Simulation summary

r2SCAN on HSE06 geometries gives the Mg_Zr–V_O complex in monoclinic ZrO2 (charge +1, spin 1/2, on the O site with 3 Zr at a mean 2.09 Å, about C1 symmetry, nucleus: Zr with 7 O at 2.09 to 2.34 Å, 3.9 Å from the atom with the most spin) (remark: this charge is never the stable one) a spin density integrated over the atom's Voronoi cell of -0.002 electrons. r2SCAN on HSE06 geometries predicts that C on O's site next to Sc on Hf's site in monoclinic HfO2 (space group P21/c) (charge 0, spin 1/2, on the O site with 3 Hf at a mean 2.08 Å, about C1 symmetry, nucleus: Hf with 7 O at 2.03 to 2.23 Å, 3.13 Å from the atom with the most spin) has a spin density integrated over the atom's Voronoi cell of 0.012 electrons. DD-PBE0 on HSE06 geometries predicts that the B_C–F_i complex in 4H-SiC (space group P6_3mc) (4H polytype, charge -1, spin 1/2, on the quasi-cubic site of C, about Cs symmetry, nucleus: Si with 3 C at 1.87 to 1.90 Å and 1 B at 1.91 Å, 1.91 Å from the atom with the most spin) (remark: this charge is never the stable one) has a spin density integrated over the atom's Voronoi cell of 0.045 electrons. PBEsol on HSE06 geometries predicts that Mn on La's site in hexagonal La2O3 (space group P-3m1) (charge 0, spin 2, about C1 symmetry, nucleus: La with 7 O at 2.36 to 2.75 Å, 4.03 Å from the atom with the most spin, mean of 2 alike) has a spin density integrated over the atom's Voronoi cell of 0.006 electrons. r2SCAN on HSE06 geometries gives the Te_Si–V_Si complex in diamond cubic Si (space group Fd-3m) (charge 0, spin 1, about C3v symmetry, nucleus: Si with 3 Si at 2.35 to 2.37 Å, with the most spin, mean of 3 alike) (remark: the ground state is unsure) a spin density integrated over the atom's Voronoi cell of 0.359 electrons. r2SCAN on HSE06 geometries gives the point defect Ir_C in diamond (C) (charge 0, spin 1/2, about C3v symmetry, nucleus: C with 3 C at 1.49 to 1.52 Å and 1 Ir at 1.84 Å, 1.84 Å from the atom with the most spin, mean of 3 alike) a spin density integrated over the atom's Voronoi cell of 0.036 electrons. HSE06 predicts that the point defect Re_Si in beta-Si3N4 (space group P6_3/m) (charge +1, spin 1, about Cs symmetry, nucleus: Si with 4 N at 1.72 to 1.74 Å, 3.09 Å from the atom with the most spin, mean of 2 alike) has a spin density integrated over the atom's Voronoi cell of 0.014 electrons, a s-projected spin magnetization within the atom's PAW sphere of 0.002 electrons, a l = 1 component of the spin population in the atom's PAW sphere of 0.003 electrons and a d-orbital spin population in the atom's PAW sphere of 0.004 electrons. DD-PBE0 on HSE06 geometries gives the Fe_Ga–Ge_Ga complex in β-Ga2O3 (charge 0, spin 2, on the Ga site with 4 O at a mean 1.84 Å and the Ga site with 6 O at a mean 2.00 Å, about C1 symmetry, nucleus: Fe with 6 O at 2.00 to 2.20 Å, part of the defect and with the most spin) a spin density integrated over the atom's Voronoi cell of 3.705 electrons. PBEsol on HSE06 geometries predicts that Bi on Al's site in α-Al2O3 (space group R-3c) (charge +1, spin 1/2, about C3 symmetry, nucleus: Bi with 6 O at 2.08 to 2.22 Å, part of the defect and with the most spin) has a spin density integrated over the atom's Voronoi cell of 0.226 electrons. HSE06 gives Pt on Ga's site in zinc-blende GaP (space group F-43m) (charge -2, spin 1/2, about Cs symmetry, nucleus: P with 4 Ga at 2.35 to 2.38 Å, 5.87 Å from the atom with the most spin, mean of 4 alike) a spin density integrated over the atom's Voronoi cell of 0.021 electrons, a s-projected spin magnetization within the atom's PAW sphere of 0.003 electrons and a l = 1 component of the spin population in the atom's PAW sphere of 0.011 electrons. PBEsol on HSE06 geometries predicts that the In_Sn–H_i complex in rutile SnO2 (space group P4_2/mnm) (charge +1, spin 1/2, about C1 symmetry, nucleus: Sn with 6 O at 2.05 to 2.08 Å, 4.8 Å from the atom with the most spin) has a spin density integrated over the atom's Voronoi cell of -0.001 electrons. DD-PBE0 on HSE06 geometries predicts that the point defect Ag_Ti in antiferrodistortive SrTiO3 (charge 0, spin 1/2, about C1 symmetry, nucleus: Ti with 6 O at 1.87 to 2.05 Å, 3.96 Å from the atom with the most spin, mean of 2 alike) (remark: this charge is never the stable one; some of the distortion may be the host's own) has a spin density integrated over the atom's Voronoi cell of 0.021 electrons. r2SCAN on HSE06 geometries gives the Y_Zr–H_i complex in HfZrO4 (space group Pc) (polar orthorhombic phase, Hf and Zr in alternate (001) planes, charge +1, spin 1/2, about C1 symmetry, nucleus: Hf with 7 O at 2.09 to 2.26 Å, 2.1 Å from the atom with the most spin) (remark: a lower, rearranged state exists) a spin density integrated over the atom's Voronoi cell of -0.010 electrons. DD-PBE0 on HSE06 geometries predicts that Co on Hf's site in HfSiO4 (space group I41/amd) (charge 0, spin 5/2, about Cs symmetry, nucleus: Hf with 8 O at 2.08 to 2.28 Å, 3.84 Å from the atom with the most spin) has a spin density integrated over the atom's Voronoi cell of -0.010 electrons. r2SCAN on HSE06 geometries gives a vacancy of O next to interstitial H in ZrSiO4 (space group I41/amd) (charge -2, spin 1/2, about C1 symmetry, nucleus: Zr with 1 H at 2.02 Å and 7 O at 2.11 to 2.33 Å, 3.15 Å from the atom with the most spin) a spin density integrated over the atom's Voronoi cell of 0.200 electrons. PBEsol on HSE06 geometries gives Cd on Ge's site in diamond-cubic Ge (space group Fd-3m) (at the measured lattice, charge -1, spin 1/2, about Cs symmetry, nucleus: Ge with 3 Ge at 2.42 to 2.43 Å and 1 Cd at 2.51 Å, 4.15 Å from the atom with the most spin) (remark: probably depends on the cell's size; sensitive to the k-mesh) a spin density integrated over the atom's Voronoi cell of 0.006 electrons. HSE06 gives the Si_As–V_As complex in zinc-blende GaAs (space group F-43m) (charge -1, spin 1/2, about C1 symmetry, nucleus: Ga with 3 As at 2.48 to 2.49 Å, with the most spin) (remark: this charge is never the stable one) a spin density integrated over the atom's Voronoi cell of 0.407 electrons, a s-projected spin magnetization within the atom's PAW sphere of 0.135 electrons, a l = 1 component of the spin population in the atom's PAW sphere of 0.173 electrons and a d-orbital spin population in the atom's PAW sphere of -0.001 electrons. r2SCAN on HSE06 geometries predicts that the F_O–Sc_Mg complex in periclase (MgO) (charge 0, spin 1, about Cs symmetry, nucleus: Sc with 5 O at 2.19 to 2.26 Å and 1 F at 2.34 Å, part of the defect and with the most spin) (remark: the ground state is unsure) has a spin density integrated over the atom's Voronoi cell of 0.945 electrons. HSE06 predicts that Cd on Ga's site next to Mn on Ga's site in wurtzite GaN (space group P63mc) (charge -1, spin 2, about Cs symmetry, nucleus: Cd with 4 N at 2.17 to 2.22 Å, part of the defect, 3.1 Å from the atom with the most spin) has a spin density integrated over the atom's Voronoi cell of 0.001 electrons, a s-projected spin magnetization within the atom's PAW sphere of 0.002 electrons and a d-orbital spin population in the atom's PAW sphere of -0.002 electrons. HSE06 gives Os on Al's site in wurtzite AlN (space group P63mc) (charge +2, spin 1/2, about Cs symmetry, nucleus: Os with 4 N at 1.87 to 2.01 Å, part of the defect and with the most spin) a spin density integrated over the atom's Voronoi cell of 0.660 electrons, a s-projected spin magnetization within the atom's PAW sphere of 0.041 electrons, a l = 1 component of the spin population in the atom's PAW sphere of 0.003 electrons, a d-orbital spin population in the atom's PAW sphere of 0.654 electrons and an atomic f spin population ρf (PAW sphere) of -0.004 electrons.